Formula  Symmetry  Functional  Bader partial charge averaged over V sites [e]  Bader partial charge averaged over O sites [e]  Bader partial charge averaged over F sites [e]
orthorhombic vanadium dioxyfluoride  No. 57  r2SCAN+rVV10  2.33  -0.87  -0.60